Within RPBE//r2SCAN+rVV10, the etch step (*Si)3SiH + HF(g) → (*Si)3SiF + H2(g) (HF replacing H) on Si(111) with one H on each top Si atom (1.15 nm² supercell) (remark: not checked against measurements) is found to have an adsorption energy of the reactant in the initial state, negative when bound of 0.03 eV, an energy change of reaction, separated reactants to products after desorption of -0.85 eV, a ΔE from separated reactants to adsorbed products, prior to desorption of -0.85 eV and a product desorption energy of 0.00 eV. Within HSE06-D3(BJ)//r2SCAN+rVV10, the etch step (*NH)SiF3 + H2O(g) → *NH2 + SiF3(OH)(g) (H2O breaking the last Si-N back bond) on α-cristobalite SiO2(101) surface with 4.9 single silanols/nm² (cell area 1.63 nm²) (remark: not checked against measurements) is found to have an energy of adsorption before reaction (negative = favourable) of -0.78 eV, a ΣE(isolated products) − ΣE(isolated reactants) of -0.06 eV, a reaction energy ΔE at the most favourable site found (isolated reactants to isolated products) of -0.23 eV and a reaction energy before product desorption (relative to isolated reactants) of -1.08 eV. The reaction SiH2Cl2(g) → SiH2Cl* + Cl* (dissociative adsorption; SiH2Cl goes to the Ge atom and Cl to the Si atom) at the two atoms of one dimer (bare Si and bare Ge) on H/Si(001)-(2×1), H-covered everywhere but the reaction site (2.36 nm² supercell) was studied in RPBE//r2SCAN+rVV10 (remark: not checked against measurements), where its ΔE_ads before reaction (negative if bound) equals 0.13 eV and its energy of the product relative to the separated reactants equals -1.31 eV. Within HSE06-D3(BJ)//r2SCAN+rVV10, the etch step *Ga + *NH2 + HF(g) → *Ga-F + NH3(g) (HF turning NH2 into NH3) on GaN(0001), with NH2 on three in four of the top Ga atoms and NH3 on the rest (1.05 nm² cell) (remark: not checked against measurements; the polar slab has an unscreened field) is found to have an adsorption energy of the reactant in the initial state, negative when bound of -0.45 eV, an energy change of reaction, separated reactants to products after desorption of -1.15 eV, a ΔE_rxn (separated reactants → separated products, most favourable site found) of -1.15 eV and a ΔE from separated reactants to adsorbed products, prior to desorption of 0.02 eV. Within ωB97M-V//r2SCAN+rVV10, the reaction SiH4(g) → SiH3* + H* (dissociative adsorption) at two neighbouring atoms of a step's edge (bare Si and bare Si) on 4H-polytype SiC, (000-1) surface with bilayer steps, remaining dangling bonds terminated by H (2.62 nm² supercell) (remark: not checked against measurements; a structure isn't fully relaxed; its electronic state is in doubt) is found to have a ΔE_ads before reaction (negative if bound) of -0.28 eV and an energy of the product relative to the separated reactants of -3.39 eV. The etch step (*N)2(*NH)Si(OH) + HF(g) → (*N)2SiF(OH)···*NH2 (HF adding across the Si-N back bond (to *NH)) on β-Si3N4(0001) with NH2 and NH coverages of 6.0 and 6.0 nm⁻² (cell area 1.50 nm²) was studied in HSE06-D3(BJ)//r2SCAN+rVV10 (remark: not checked against measurements), where its energy of adsorption before reaction (negative = favourable) equals -0.67 eV and its E(product) − E(separated reactants) equals 0.53 eV. The ligand transfer F* + SiCl4 → Cl* + SiFCl3, which hands Cl to a top Ga atom (originally bonded to 5 F) on fivefold site on the (01-12) surface of GaF3 (2.01 nm² supercell) was studied in rev-vdW-DF2//r2SCAN+rVV10 (remark: not checked against measurements), where its adsorption energy of the reactant in the initial state, negative when bound equals -0.54 eV, its energy change of reaction, separated reactants to products after desorption equals -0.55 eV, its ΔE from separated reactants to adsorbed products, prior to desorption equals -0.79 eV and its product desorption energy equals 0.24 eV. The reaction O-H* + ZrCp(NMe2)3 → O-Zr(C5H5)(NMe2)2* + HNMe2 (first ligand exchange) on a-HfO2 surface, OH coverage 6.7 nm⁻² (1.19 nm² supercell) was studied in r2SCAN+rVV10 (remark: not checked against measurements; one patch of a glass that a learned potential made), where its ΔE_ads before reaction (negative if bound) equals -1.63 eV and its reaction energy ΔE, separated reactants → separated products, at the most favorable site found equals -2.00 eV. The etch step NF3(g) → 3 F (each on 1 Ti) + N (on 2 Si and 1 Ti) (NF3 breaking its N-F bond) on bare C54-TiSi2(001) (1.57 nm² supercell) was studied in rev-vdW-DF2//r2SCAN+rVV10 (remark: not checked against measurements; the surface is metastable, as it has a lower form), where its adsorption energy of the reactant in the initial state, negative when bound equals -0.48 eV. The etch step *AlF3 + HF(g) → *AlF3-F + H (on 1 O) (HF splitting its H-F bond) on fluorinated α-Al2O3(1-102), with 8.2 terminal F and 8.2 bridging F per nm² (cell area 1.22 nm²) was studied in r2SCAN+rVV10 (remark: not checked against measurements; the surface is metastable, as it has a lower form), where its energy of adsorption before reaction (negative = favourable) equals -1.55 eV.